Calculated properties

the TaWSi4(010) surface in Cmmm (t_film = 12.0 Å) was studied in DFT (PBE), where its work function equals 4.40 eV.